When Al2BiLuO6 (#123) is calculated with PBE, the frequency of the lowest Γ-point optical mode (negative values denote imaginary frequencies) is -252.7 cm⁻¹. When Cl2NaTl (#166) (keeping the KNaCl2 lattice) is calculated with PET-OMAD-S (machine-learned potential), the frequency of the lowest Γ-point optical mode (negative values denote imaginary frequencies) is 62.94 cm⁻¹. We ran PBE+D3(BJ) on S2W (#194) and found that its frequency of the lowest Γ-point optical mode (negative values denote imaginary frequencies) is 30.16 cm⁻¹. We ran LDA on 2H-MoTe2 (P63/mmc) and found that its frequency of the lowest Γ-point optical mode (negative values denote imaginary frequencies) is 30.03 cm⁻¹. We ran PBEsol on Ba2ClP (#166) ((10-10) plane strained biaxially by +3%, remaining dimensions unchanged) and found that its frequency of the lowest Γ-point optical mode (negative values denote imaginary frequencies) is 60.79 cm⁻¹. When GaAl3N4 (P-43m) is calculated with r2SCAN, the frequency of the lowest Γ-point optical mode (negative values denote imaginary frequencies) is 247.1 cm⁻¹. We ran PBE+D3(BJ) on Janus SSeSn (#156) (biaxial ε_∥ = +0.75%, (0001) plane) and found that its frequency of the lowest Γ-point optical mode (negative values denote imaginary frequencies) is 142.1 cm⁻¹. When ordered Mg0.5Zn0.5O (#160) (uniaxial strain ε = -1.2% along [11-20]) is calculated with PBE, the frequency of the lowest Γ-point optical mode (negative values denote imaginary frequencies) is 115.9 cm⁻¹ and the ε_∞ (isotropic average) is 3.821. We ran PBE on Cu2O (Pn-3m) (-0.75% uniaxial strain along [001]) and found that its frequency of the lowest Γ-point optical mode (negative values denote imaginary frequencies) is 65.90 cm⁻¹. We ran PBE on rhombohedral Sb (#166) and found that its frequency of the lowest Γ-point optical mode (negative values denote imaginary frequencies) is 104.5 cm⁻¹. We ran PBEsol on GaLuO3 (#194) and found that its frequency of the lowest Γ-point optical mode (negative values denote imaginary frequencies) is 73.53 cm⁻¹. When AlBa2O6Ta (#123) is calculated with PET-OMat-S (machine-learned potential), the frequency of the lowest Γ-point optical mode (negative values denote imaginary frequencies) is 97.19 cm⁻¹. When AlAsGaSb (#156) (uniaxial strain ε = -1.6% along [0001]) is calculated with PET-OMAD-S (machine-learned potential), the frequency of the lowest Γ-point optical mode (negative values denote imaginary frequencies) is 50.56 cm⁻¹. When YScAlN3 (P3m1) is calculated with PET-MAD-S 1.6 (machine-learned potential), the frequency of the lowest Γ-point optical mode (negative values denote imaginary frequencies) is 151.5 cm⁻¹. We ran PBE on AgAuGa2 (#225) and found that its frequency of the lowest Γ-point optical mode (negative values denote imaginary frequencies) is 63.02 cm⁻¹. When C2ScTa (#166) is calculated with r2SCAN, the frequency of the lowest Γ-point optical mode (negative values denote imaginary frequencies) is 175.0 cm⁻¹. We ran PET-OMAD-S (machine-learned potential) on BIn2N6Sc3 (#156) and found that its frequency of the lowest Γ-point optical mode (negative values denote imaginary frequencies) is -552.6 cm⁻¹. When TaNbCN (P3m1) is calculated with PET-OMat-S (machine-learned potential), the frequency of the lowest Γ-point optical mode (negative values denote imaginary frequencies) is 142.6 cm⁻¹. We ran PBE on zincblende AgCl (uniaxial strain ε = +1% along [110]) and found that its frequency of the lowest Γ-point optical mode (negative values denote imaginary frequencies) is 117.4 cm⁻¹. When CsRbClI (R3m) is calculated with PBE, the frequency of the lowest Γ-point optical mode (negative values denote imaginary frequencies) is 45.36 cm⁻¹, the ε_∞ (isotropic average) is 2.561, the n_∞ (orientational average) is 1.600 and the birefringence Δn (n_e − n_o) is -0.003. When As2Te3Y4 (#187) is calculated with PBEsol, the frequency of the lowest Γ-point optical mode (negative values denote imaginary frequencies) is -36.57 cm⁻¹. We ran PBE on AlTi3 (#194) and found that its frequency of the lowest Γ-point optical mode (negative values denote imaginary frequencies) is 140.4 cm⁻¹. We ran PET-OMat-S (machine-learned potential) on AlCoCu (#156) and found that its frequency of the lowest Γ-point optical mode (negative values denote imaginary frequencies) is 111.8 cm⁻¹. When Si2Ta (#139) is calculated with SevenNet-l3i5 (machine-learned potential), the frequency of the lowest Γ-point optical mode (negative values denote imaginary frequencies) is 272.3 cm⁻¹. When β-cristobalite O2Si (#122) is calculated with PBE, the frequency of the lowest Γ-point optical mode (negative values denote imaginary frequencies) is 123.4 cm⁻¹.